According to HSE12s+SOC, V₂WMoSi₈ [P2/m] has a DOS near EF (about ±0.4 eV) of 0.267 states/eV per atom.
At the DFT-LDA level, P incorporated on the C sublattice (site 1 of 3) in Zr₈C₅N₃ [R-3m] (20% P substitution) shows a DOS near EF (about ±0.4 eV) of 0.277 states/eV per atom.